Simulation summary

crystal & symmetry & functional & result \\
\hline
LaAgOSe & P4/nmm & DD-RSH-CAM & computed energy gap 2.6 eV \\
Br6 K2 Lu1 Rb1 & R3 & MACE-MPA-0 (machine-learned potential) & incompressibility 11 GPa \\
rhombohedral FrRb$_2$Ag$_3$Bi$_2$ & R$\bar{3}$m, rhombohedral & r²SCAN & wavenumber of the lowest-lying optical phonon at the Brillouin zone centre (negative if imaginary) 25.89 1/cm \\
Nb2AuC & R-3m & PBEsol & atomic volume 15 A^3/atom \\